1. a-InGaZnO₄, Ga atom (bonded to 4 O; 3.71 Å from the defect) at an O vacancy holding one H (charge +1; as H on metal; the missing O was bonded to 2 In and 1 Ga; nearest metals Ga at 1.8 Å, In at 2.2 Å, In at 3.0 Å, Ga at 3.7 Å and Ga at 3.7 Å): LAK on r2SCAN geometries (remark: such values missed their lab check; a learned potential made the glass) ⁷¹Ga NMR quadrupolar coupling parameter C_Q -9.4 MHz